Calculated properties

B3As2Sb (space group P-4m2) by DFT-HSE06 → formation energy from the elements 0.07 eV/atom
SnMgTe₂ (space group R3̄m) by DFT-r2SCAN → electronic density of states near the Fermi level (within about 0.2 eV) 0.014 states/eV per atom
Ni₂Lu₂GeSi (space group P6̄m2) by DFT-PBEsol → second-order elastic constant C33 118.2 GPa, second-order elastic constant C44 76.54 GPa, intraband plasma frequency ωp (isotropic average) 5.015 eV, unscreened plasma energy in the basal plane 4.131 eV, ωp ∥ c 6.428 eV, (ρλ)_avg over directions 10.82 10⁻¹⁶ Ω m²
CdZnAt₄ (space group P222₁), [010]–[001] shear strain: +5.4% by optB86b-vdW → computed lowest direct band-gap energy E_dir 1.666 eV
Al₂Pt₂LaZn (space group P3̄m1), in the MgLaPt₂Al₂ lattice by SevenNet-l3i5 (machine-learned potential) → lowest optical-branch frequency at the BZ center (negative for an imaginary mode) 53.62 cm^-1
HfSSe (space group P3m1), under 8 GPa pressure by rVV10 → volume 21.1 Å^3/atom
Ca8Cu3Ag (space group P422) by DFT-r2SCAN → mass density 2.930 g cm⁻³, mean distance to the closest neighbouring atom 3.131 Å, cell parameter a 7.342 Å, c 6.509 Å, avg. NN distance at the Cu site (10 neighbors) 3.165 Å
TaZrZn (space group Cmme) by DFT-r2SCAN (remark: doubtful) → electronic density of states near the Fermi level (within about 0.2 eV) 0.881 states/eV per atom, intraband plasma frequency ωp (isotropic average) 4.623 eV, (ρλ)_avg over directions 12.40 10⁻¹⁶ Ω m²